Calculated properties

GaS2BrO8 [C2/m] by DFT-r2SCAN → [101]-direction electron mass 0.46 m₀, m_e* along b 1.5 m₀, electron effective mass along a direction 3° from [10−1] 39 m₀
Bi2AgCsO4 [C2/m] by r2SCAN+rVV10 → m_e* along b 0.60 m₀, electron effective mass along a direction 12° from [001] 0.71 m₀, electron mass in a direction 12° away from the perpendicular to the b–c plane 1.1 m₀
ZnBe2H6 [Ibam] by DFT-r2SCAN → electron effective mass along a 0.32 m₀, electron effective mass along [001] 0.73 m₀, m_e* along b 1.4 m₀
Mg3(AsO4)2 [I-4] by DFT-r2SCAN → effective mass of electrons in the (001) plane 0.42 m₀, electron effective mass along [001] 0.48 m₀
GaBr2 [Pnna] by r2SCAN+rVV10 → m_e* along b 0.61 m₀, electron effective mass along a 0.66 m₀, electron effective mass along [001] 0.81 m₀
Tl3POS3 [P63] by r2SCAN+rVV10 → effective mass of electrons in the (001) plane 0.28 m₀, electron effective mass along [001] 3.1 m₀
FeCH3PO3·H2O [P21] by r2SCAN+rVV10 → electron effective mass along a 16 m₀
HfRb2I4Br2 [I4/mmm] by r2SCAN+rVV10 → effective mass of electrons in the (001) plane 0.77 m₀